| Compound | Case | Method | Remark | Result |
|---|---|---|---|---|
| near-interfacial B_i defect in an a-Al2O3/a-InGaZn4O7 stack | site in a-InGaZn4O7 at 1.2 Å from interface no. 1, coordinated by 3 O in the +3 state and by 3 O in the +1 state | r2SCAN meta-GGA | one site in one model; a metastable level in HSE06; the glass itself may hold the carrier; includes a wider rearrangement of the stack; not converged with the cell's size; its depth differs with its charge; the same calculation in HSE06 missed its lab check | ε(+2/+1) − E_VBM, a-InGaZn4O7 0.80 eV |
| amorphous oxide with a metal composition of In:Ga:Zn = 2:1:2 | O atom (bonded to 2 In and 2 Zn; 3.26 Å from the defect) at an O vacancy holding one H (charge -1; as H on metal; the missing O was bonded to 2 In and 2 Zn; nearest metals In at 2.0 Å, Zn at 2.0 Å, In at 2.1 Å, Zn at 2.3 Å and Ga at 3.4 Å) | HSE06 on r2SCAN geometries | such values missed their lab check; a learned potential made the glass; it may ionize in a larger cell; metals trap two of the electrons, and in HSE06 such forms are almost never as stable as charge +1 | ¹⁷O quadrupolar coupling constant C_Q -1.02 MHz |
| isolated Pd impurity on an outermost-layer site of the (0001) surface of ferromagnetic Co | - | rev-vdW-DF2 | this method missed its lab check on pure metals | reaction energy for substituting Pd for Co, consuming solid Pd and forming ferromagnetic solid Co -0.27 eV; energy of segregation from the corresponding site 4.0 Å deep to this site (negative if favorable) -0.65 eV |
| bare Ge(100), with buckled dimers (p(2×2)) | N atom (in C2H6N; bonded to 2 C, and to Ge of the surface) of the adsorbed product of the step SiH(NMe2)3 → SiH(NMe2)2* + NMe2*, coverage 0.78 per nm² | r2SCAN on r2SCAN+rVV10 geometries | the product may have lower forms | Bader charge on N in the ground state -1.26 e; N Bader charge (core-hole state, incl. hole charge) -1.20 e; ΔN_Bader of the adsorbate (core-hole state minus ground state, overestimates charge transfer) 0.33 |
| hydroxylated m-ZrO2(-111) slab with 4.5 bridge-bonded OH per nm² of surface | surface O atom (bonded to 2 Zr, and to Zr of the adsorbate; 0.3 Å below the adsorbate-free surface's top heavy atom) beside the adsorbed product of the step O-H* + ZrBr4 → O-ZrBr3* + HBr, coverage = 0.75/nm2 | HSE06 ΔSCF on r2SCAN+rVV10 geometries | its lab check passed, but had no case like this; the product may have lower forms | BE(O 1s) relative to E_vac of the surface prior to adsorption (single-line experimental calibration) 534.41 eV; O 1s binding energy shift relative to the substrate peak -0.22 eV |
| bare Ag(111) | ordered monolayer of the sulfonic acid C18H38O3S (R-SO3H → RSO3* + ½ H2, R = octadecyl) | r2SCAN+rVV10 on rev-vdW-DF2 geometries | not checked against measurements; a small difference, which magnifies errors | reaction energy ΔEr per molecule inserted into the monolayer (from 3.47 to 3.97 molecules/nm², negative if downhill) -2.8 eV; reaction energy ΔEr per molecule inserted into the monolayer (from 3.97 to 4.63 molecules/nm², negative if downhill) -3.1 eV |
| In vacancy near the heterointerface of In0.5Ga0.5As grown pseudomorphically on InP(001) | interface 1, 2.2 Å into In0.5Ga0.5As, 4×As coordination | HISS | one site in one model; the defect moves or rebonds away from this site; the same calculation in HSE06 missed its lab check | defect transition level (+3/+1) above EV of In0.5Ga0.5As 0.07 eV |
| interstitial O near the interface of SiO2 on 4H-SiC(11-20) | 1.4 Å into the 4H-SiC from interface 1, bonded to 2 Si at charge +2, bonded to 3 Si at charge -2 | HISS | one site in one model; one charge is only metastable; includes a wider rearrangement of the stack; the defect moves or rebonds away from this site; the same calculation in HSE06 missed its lab check | position of the 0/-1 charge transition level relative to the valence-band maximum of 4H-SiC 4.15 eV; position of the 0/-2 charge transition level relative to the valence-band maximum of 4H-SiC 3.97 eV; position of the -1/-2 charge transition level relative to the valence-band maximum of 4H-SiC 3.78 eV |